Calculated properties

compound; space group; system; theory; lattice constant a [Å]; lattice constant b [Å]; lattice constant c [Å]; density [g/cm³]; mean distance to the nearest neighbour [Å]; shortest distance from Sn to its first shell of neighbours [Å]
MgSnZn2O4; Cm; +4.5% uniaxial strain along [001]; rev-vdW-DF2; 4.909; 4.218; 10.21; 5.485; 2.046; 2.142